First-principles data

1. Pd2Cu3Hg2 in I4mm: r2SCAN meta-GGA density 12.77 g cm⁻³, signed distance to the hull of all other phases (positive above) 63 meV atom⁻¹, atomization energy per atom 3.04 eV atom⁻¹, DOS at the Fermi level 0.29 per eV per atom